First-principles data

We ran DFT-r2SCAN on YAu8Ga2 (space group C2/m) and found that its density of electronic states at εF is 0.27 per eV per atom.